{"compound": "zincblende GeSi", "space_group": "No. 216", "system": "Nb incorporated on the Si sublattice, ordered structure, charge state -1, 2 unpaired electrons, free-carrier scattering neglected, defect concentration 1 × 10²⁰ cm⁻³", "method": "r2SCAN + T-matrix and Boltzmann transport", "remark": "this method missed its lab check on dopants that give free carriers; leaves out scattering by the defect's spin or reorientation; the real, disordered material conducts heat much less well", "⟨τ_ph-def⁻¹⟩ at 0.5 THz (mass difference only) [ns⁻¹]": 0.0079, "⟨τ_ph-def⁻¹⟩ at 1 THz (mass difference only) [ns⁻¹]": 0.15, "⟨τ_ph-def⁻¹⟩ at 1.5 THz (mass difference only) [ns⁻¹]": 1.0, "⟨τ_ph-def⁻¹⟩ at 2 THz (mass difference only) [ns⁻¹]": 6.4, "⟨τ_ph-def⁻¹⟩ at 3 THz (mass difference only) [ns⁻¹]": 39, "⟨τ_ph-def⁻¹⟩ at 4 THz (mass difference only) [ns⁻¹]": 18}
{"compound": "alpha-Al2O3", "space_group": "No. 167", "system": "Cu incorporated on the Al sublattice, 1×10²⁰ cm⁻³ defects in the -2 charge state, Cu displaced from the lattice site on relaxation, without phonon–carrier scattering", "method": "r2SCAN + T-matrix and Boltzmann transport", "remark": "this method missed its lab check on dopants that give free carriers", "⟨τ_ph-def⁻¹⟩ at 2 THz (mass difference only) [ns⁻¹]": 0.15, "⟨τ_ph-def⁻¹⟩ at 3 THz (mass difference only) [ns⁻¹]": 0.94, "⟨τ_ph-def⁻¹⟩ at 4 THz (mass difference only) [ns⁻¹]": 4.4, "⟨τ_ph-def⁻¹⟩ at 6 THz (mass difference only) [ns⁻¹]": 80, "⟨τ_ph-def⁻¹⟩ at 8 THz (mass difference only) [ns⁻¹]": 84, "⟨τ_ph-def⁻¹⟩ at 12 THz (mass difference only) [ns⁻¹]": 37}
{"compound": "monoclinic Ga2O3", "system": "Er incorporated on the Ga sublattice, octahedral Ga site, neutral charge state, defect concentration 1 × 10²⁰ cm⁻³", "method": "PBEsol (partly with r2SCAN force constants) + T-matrix and Boltzmann transport", "remark": "the same calculation in r2SCAN missed its lab check", "⟨τ_ph-def⁻¹⟩ at 1.5 THz (mass difference only) [ns⁻¹]": 1.4, "⟨τ_ph-def⁻¹⟩ at 2 THz (mass difference only) [ns⁻¹]": 8.2, "⟨τ_ph-def⁻¹⟩ at 3 THz (mass difference only) [ns⁻¹]": 63, "⟨τ_ph-def⁻¹⟩ at 4 THz (mass difference only) [ns⁻¹]": 46, "⟨τ_ph-def⁻¹⟩ at 6 THz (mass difference only) [ns⁻¹]": 20}
{"compound": "ZnO", "system": "H incorporated on the O sublattice, q = +1, n_def = 1 × 10²⁰ cm⁻³, no scattering by free carriers", "method": "HSE06 (partly with r2SCAN force constants) + T-matrix and Boltzmann transport", "remark": "the same calculation in r2SCAN missed its lab check on dopants that give free carriers; rough, as an atom is too loosely held to be harmonic", "⟨τ_ph-def⁻¹⟩ at 1.5 THz (mass difference only) [ns⁻¹]": 0.034, "⟨τ_ph-def⁻¹⟩ at 2 THz (mass difference only) [ns⁻¹]": 0.099, "⟨τ_ph-def⁻¹⟩ at 3 THz (mass difference only) [ns⁻¹]": 0.68, "⟨τ_ph-def⁻¹⟩ at 4 THz (mass difference only) [ns⁻¹]": 0.86}
{"compound": "AlN", "system": "Na incorporated on the Al sublattice, q = -2, n_def = 1 × 10²⁰ cm⁻³, no scattering by free carriers", "method": "r2SCAN + T-matrix and Boltzmann transport", "remark": "this method missed its lab check on dopants that give free carriers", "⟨τ_ph-def⁻¹⟩ at 2 THz (mass difference only) [ns⁻¹]": 0.0025, "⟨τ_ph-def⁻¹⟩ at 3 THz (mass difference only) [ns⁻¹]": 0.013, "⟨τ_ph-def⁻¹⟩ at 4 THz (mass difference only) [ns⁻¹]": 0.042, "⟨τ_ph-def⁻¹⟩ at 6 THz (mass difference only) [ns⁻¹]": 0.27, "⟨τ_ph-def⁻¹⟩ at 8 THz (mass difference only) [ns⁻¹]": 2.0, "⟨τ_ph-def⁻¹⟩ at 12 THz (mass difference only) [ns⁻¹]": 4.2}
{"compound": "C", "space_group": "No. 227", "system": "substitutional Br atom, q = +1, n_def = 1 × 10²⁰ cm⁻³, no scattering by free carriers", "method": "HSE06 (partly with r2SCAN force constants) + T-matrix and Boltzmann transport", "remark": "the same calculation in r2SCAN missed its lab check on dopants that give free carriers; from a small supercell, whose images affect the defect strongly; the force constants are rough", "⟨τ_ph-def⁻¹⟩ at 4 THz (mass difference only) [ns⁻¹]": 1.8, "⟨τ_ph-def⁻¹⟩ at 6 THz (mass difference only) [ns⁻¹]": 17, "⟨τ_ph-def⁻¹⟩ at 8 THz (mass difference only) [ns⁻¹]": 190, "⟨τ_ph-def⁻¹⟩ at 12 THz (mass difference only) [ns⁻¹]": 210, "⟨τ_ph-def⁻¹⟩ at 16 THz (mass difference only) [ns⁻¹]": 73, "⟨τ_ph-def⁻¹⟩ at 24 THz (mass difference only) [ns⁻¹]": 75}
{"compound": "MgO", "space_group": "Fm-3m", "system": "Pt on Mg's site, neutral, 2 unpaired electrons, 1e20 defects/cm³", "method": "PBEsol (partly with r2SCAN force constants) + T-matrix and Boltzmann transport", "remark": "the same calculation in r2SCAN missed its lab check; leaves out scattering by the defect's spin or reorientation", "⟨τ_ph-def⁻¹⟩ at 2 THz (mass difference only) [ns⁻¹]": 14, "⟨τ_ph-def⁻¹⟩ at 3 THz (mass difference only) [ns⁻¹]": 600, "⟨τ_ph-def⁻¹⟩ at 4 THz (mass difference only) [ns⁻¹]": 150, "⟨τ_ph-def⁻¹⟩ at 6 THz (mass difference only) [ns⁻¹]": 44, "⟨τ_ph-def⁻¹⟩ at 8 THz (mass difference only) [ns⁻¹]": 25, "⟨τ_ph-def⁻¹⟩ at 12 THz (mass difference only) [ns⁻¹]": 20}
{"compound": "B3 AlP", "system": "Mo incorporated on the Al sublattice, defect density 1e20 cm-3, +1 charge state, 2 unpaired spins, electron-phonon scattering not included", "method": "r2SCAN + T-matrix and Boltzmann transport", "remark": "this method missed its lab check on dopants that give free carriers; leaves out scattering by the defect's spin or reorientation", "⟨τ_ph-def⁻¹⟩ at 1 THz (mass difference only) [ns⁻¹]": 0.26, "⟨τ_ph-def⁻¹⟩ at 1.5 THz (mass difference only) [ns⁻¹]": 1.8, "⟨τ_ph-def⁻¹⟩ at 2 THz (mass difference only) [ns⁻¹]": 10, "⟨τ_ph-def⁻¹⟩ at 3 THz (mass difference only) [ns⁻¹]": 190, "⟨τ_ph-def⁻¹⟩ at 4 THz (mass difference only) [ns⁻¹]": 76, "⟨τ_ph-def⁻¹⟩ at 6 THz (mass difference only) [ns⁻¹]": 50}
{"compound": "4H-SiC", "system": "Sr incorporated on the Si sublattice, 4H, Si(k) site, q = -2, defect concentration 1×10²⁰ cm⁻³, free-carrier scattering neglected", "method": "HSE06 (partly with r2SCAN force constants) + T-matrix and Boltzmann transport", "remark": "the same calculation in r2SCAN missed its lab check on dopants that give free carriers; from a small supercell, whose images affect the defect strongly", "⟨τ_ph-def⁻¹⟩ at 2 THz (mass difference only) [ns⁻¹]": 0.38, "⟨τ_ph-def⁻¹⟩ at 3 THz (mass difference only) [ns⁻¹]": 2.5, "⟨τ_ph-def⁻¹⟩ at 4 THz (mass difference only) [ns⁻¹]": 13, "⟨τ_ph-def⁻¹⟩ at 6 THz (mass difference only) [ns⁻¹]": 250, "⟨τ_ph-def⁻¹⟩ at 8 THz (mass difference only) [ns⁻¹]": 99, "⟨τ_ph-def⁻¹⟩ at 12 THz (mass difference only) [ns⁻¹]": 59}
{"compound": "GaP", "system": "vanadium incorporated on the Ga sublattice, charge state 0, 2 unpaired spins, defect concentration 1e20 cm⁻³", "method": "PBEsol (partly with r2SCAN force constants) + T-matrix and Boltzmann transport", "remark": "the same calculation in r2SCAN missed its lab check; leaves out scattering by the defect's spin or reorientation; from a small supercell, whose images affect the defect strongly", "⟨τ_ph-def⁻¹⟩ at 0.5 THz (mass difference only) [ns⁻¹]": 0.00080, "⟨τ_ph-def⁻¹⟩ at 1 THz (mass difference only) [ns⁻¹]": 0.014, "⟨τ_ph-def⁻¹⟩ at 1.5 THz (mass difference only) [ns⁻¹]": 0.091, "⟨τ_ph-def⁻¹⟩ at 2 THz (mass difference only) [ns⁻¹]": 0.44, "⟨τ_ph-def⁻¹⟩ at 3 THz (mass difference only) [ns⁻¹]": 7.3}
{"compound": "β-Si3N4", "space_group": "P63/m", "system": "In on Si's site, charge -3, In relaxed off the site, like an interstitial beside a vacancy, no free-carrier scattering, 1e20 defects/cm³", "method": "HSE06 (partly with r2SCAN force constants) + T-matrix and Boltzmann transport", "remark": "the same calculation in r2SCAN missed its lab check on dopants that give free carriers; this method makes the pure crystal's conductivity far too high", "⟨τ_ph-def⁻¹⟩ at 2 THz (mass difference only) [ns⁻¹]": 1.6, "⟨τ_ph-def⁻¹⟩ at 3 THz (mass difference only) [ns⁻¹]": 15, "⟨τ_ph-def⁻¹⟩ at 4 THz (mass difference only) [ns⁻¹]": 59, "⟨τ_ph-def⁻¹⟩ at 6 THz (mass difference only) [ns⁻¹]": 190, "⟨τ_ph-def⁻¹⟩ at 8 THz (mass difference only) [ns⁻¹]": 90, "⟨τ_ph-def⁻¹⟩ at 12 THz (mass difference only) [ns⁻¹]": 65}
{"compound": "GaAs", "system": "Cd incorporated on the Ga sublattice, q = -1, n_def = 1 × 10²⁰ cm⁻³, no scattering by free carriers", "method": "PBEsol (partly with r2SCAN force constants) + T-matrix and Boltzmann transport", "remark": "the same calculation in r2SCAN missed its lab check on dopants that give free carriers", "⟨τ_ph-def⁻¹⟩ at 0.5 THz (mass difference only) [ns⁻¹]": 0.0054, "⟨τ_ph-def⁻¹⟩ at 1 THz (mass difference only) [ns⁻¹]": 0.13, "⟨τ_ph-def⁻¹⟩ at 1.5 THz (mass difference only) [ns⁻¹]": 1.8, "⟨τ_ph-def⁻¹⟩ at 2 THz (mass difference only) [ns⁻¹]": 13, "⟨τ_ph-def⁻¹⟩ at 3 THz (mass difference only) [ns⁻¹]": 8.1, "⟨τ_ph-def⁻¹⟩ at 4 THz (mass difference only) [ns⁻¹]": 2.4}
{"compound": "GaN", "system": "P incorporated on the Ga sublattice, q = +2, n_def = 1 × 10²⁰ cm⁻³, no scattering by free carriers", "method": "PBEsol (partly with r2SCAN force constants) + T-matrix and Boltzmann transport", "remark": "the same calculation in r2SCAN missed its lab check on dopants that give free carriers", "⟨τ_ph-def⁻¹⟩ at 1 THz (mass difference only) [ns⁻¹]": 0.015, "⟨τ_ph-def⁻¹⟩ at 1.5 THz (mass difference only) [ns⁻¹]": 0.073, "⟨τ_ph-def⁻¹⟩ at 2 THz (mass difference only) [ns⁻¹]": 0.23, "⟨τ_ph-def⁻¹⟩ at 3 THz (mass difference only) [ns⁻¹]": 1.2, "⟨τ_ph-def⁻¹⟩ at 4 THz (mass difference only) [ns⁻¹]": 4.7, "⟨τ_ph-def⁻¹⟩ at 6 THz (mass difference only) [ns⁻¹]": 34}